Calculated properties

vanadium(100) (Im-3m) on zirconium triselenide (001) (P21/m) / r2SCAN+rVV10 / shortest nearest-neighbour distance across the interface: 2.35 Å / interfacial dipole energy: -1.03 eV
LiPb(11-20) (R-3m) on gadolinium tantalate (001) (P2/c), coincidence cell 3 / r2SCAN+rVV10 / shortest nearest-neighbour distance across the interface: 1.86 Å / interfacial dipole energy: 0.176 eV
ScNi2(100) (Fd-3m) on zirconium germanate (001) (I41/a) / r2SCAN+rVV10 / shortest nearest-neighbour distance across the interface: 2.00 Å / interfacial dipole energy: -1.30 eV
lanthanum copper oxysulfide (102) (P4/nmm) on silicon(100) (Fd-3m) / r2SCAN+rVV10 / shortest nearest-neighbour distance across the interface: 1.68 Å / interfacial dipole energy: -1.53 eV
Gd2BiO2(001) (I4/mmm) on zinc selenide (100) (F-43m), coincidence cell 2 / r2SCAN+rVV10 / shortest nearest-neighbour distance across the interface: 3.16 Å / interfacial dipole energy: -2.26 eV
Fm-3m LaS(100) on C2/c Ba2ZnO3(001) / r2SCAN+rVV10 / shortest nearest-neighbour distance across the interface: 2.30 Å / interfacial dipole energy: 0.929 eV
indium antimonide (100) (F-43m) on yttrium pyrogermanate (001) (P43212) / r2SCAN+rVV10 / shortest nearest-neighbour distance across the interface: 2.21 Å
Pnma NiGe(101) on Immm Sr2PdO3(001) / r2SCAN+rVV10 / shortest nearest-neighbour distance across the interface: 1.91 Å / interfacial dipole energy: 2.71 eV
Fm-3m Ac(100) on P-3m1 MgBe2N2(10-11) / r2SCAN+rVV10 / shortest nearest-neighbour distance across the interface: 3.18 Å / interfacial dipole energy: 0.511 eV
tantalum nitride (100) (Fm-3m) on copper zinc silicon sulfide (110) (Pmn21) / r2SCAN+rVV10 / shortest nearest-neighbour distance across the interface: 2.56 Å / interfacial dipole energy: -0.953 eV
neodymium(0001) (P63/mmc) on zinc oxide (0001)A (P63mc) / r2SCAN+rVV10 / shortest nearest-neighbour distance across the interface: 2.26 Å / interfacial dipole energy: -0.580 eV
P-3m1 Ag2F(10-10) on I4/mmm Ca4P2O(001) / r2SCAN+rVV10 / shortest nearest-neighbour distance across the interface: 2.16 Å / interfacial dipole energy: 1.22 eV
titanium aluminide (101) (P4/mmm) on zirconia(210) (Pca21) / r2SCAN+rVV10 / shortest nearest-neighbour distance across the interface: 2.06 Å / interfacial dipole energy: 1.19 eV
R-3m Bi4Se3(0001) on P-3m1 MgCl2(0001) / r2SCAN+rVV10 / shortest nearest-neighbour distance across the interface: 3.76 Å / interfacial dipole energy: 0.189 eV
ruthenium aluminide (100) (Pm-3m) on LaOS(201) (Cmce) / r2SCAN+rVV10 / shortest nearest-neighbour distance across the interface: 2.06 Å / interfacial dipole energy: 1.60 eV
YCuS2(100) (Pnma) on silicon(111) (Fd-3m), coincidence cell 4 / r2SCAN+rVV10 / shortest nearest-neighbour distance across the interface: 2.19 Å
gold(111) (Fm-3m) on strontium metaantimonate (10-11) (P-31m) / r2SCAN+rVV10 / shortest nearest-neighbour distance across the interface: 2.24 Å / interfacial dipole energy: -0.263 eV
silver(111) (Fm-3m) on dicalcium germanide (011) (Pnma), coincidence cell 2 / r2SCAN+rVV10 / shortest nearest-neighbour distance across the interface: 2.71 Å / interfacial dipole energy: 2.13 eV
silver(100) (Fm-3m) on lanthanum phosphide (100) (Fm-3m) / r2SCAN+rVV10 / shortest nearest-neighbour distance across the interface: 2.52 Å / interfacial dipole energy: 0.838 eV
gold(100) (Fm-3m) on CuBSe2(110) (I-42d) / r2SCAN+rVV10 / shortest nearest-neighbour distance across the interface: 2.12 Å / interfacial dipole energy: 0.479 eV
Cu2HgSiTe4(001) (I-42m) on silicon(100) (Fd-3m) / r2SCAN+rVV10 / shortest nearest-neighbour distance across the interface: 2.29 Å / interfacial dipole energy: -0.443 eV
TaIr3(100) (Pm-3m) on RbNdS2(10-14) (R-3m) / r2SCAN+rVV10 / shortest nearest-neighbour distance across the interface: 2.48 Å / interfacial dipole energy: 2.63 eV
nickel monoboride (010) (Cmcm) on dysprosium oxide (110) (Ia-3) / r2SCAN+rVV10 / shortest nearest-neighbour distance across the interface: 1.93 Å / interfacial dipole energy: 1.92 eV
Fm-3m Cu(111) on Cc Cu2GeSe3(010) / r2SCAN+rVV10 / shortest nearest-neighbour distance across the interface: 2.32 Å / interfacial dipole energy: 0.0277 eV
Fm-3m ZrN(100) on Amm2 BaTiO3(100) / r2SCAN+rVV10 / shortest nearest-neighbour distance across the interface: 2.08 Å / interfacial dipole energy: -2.09 eV
terbium arsenide (100) (Fm-3m) on Ba3In2O6(001) (I4/mmm) / r2SCAN+rVV10 / shortest nearest-neighbour distance across the interface: 2.25 Å / interfacial dipole energy: 1.37 eV
BaMoO3(110) (Pm-3m) on lead sesquioxide (100) (P21/c) / r2SCAN+rVV10 / shortest nearest-neighbour distance across the interface: 2.52 Å / interfacial dipole energy: -0.590 eV
I4/mcm Ta2Si(112) on C2/c Ta2O5(100) / r2SCAN+rVV10 / shortest nearest-neighbour distance across the interface: 2.07 Å / interfacial dipole energy: -0.461 eV
carbon(110) (Fd-3m) on RbAgO(110) (I4/mmm) / r2SCAN+rVV10 / shortest nearest-neighbour distance across the interface: 3.16 Å
Ti2AlN(0001) (P63/mmc) on aluminum arsenide (110) (F-43m), coincidence cell 3 / r2SCAN+rVV10 / shortest nearest-neighbour distance across the interface: 2.44 Å / interfacial dipole energy: 0.543 eV
tungsten diselenide (0001) (P63/mmc) on zinc aluminate (111) (Fd-3m) / r2SCAN+rVV10 / shortest nearest-neighbour distance across the interface: 2.38 Å
lanthanum tristannide (110) (Pm-3m) on magnesium aluminate (110) (Fd-3m) / r2SCAN+rVV10 / shortest nearest-neighbour distance across the interface: 2.22 Å / interfacial dipole energy: -0.352 eV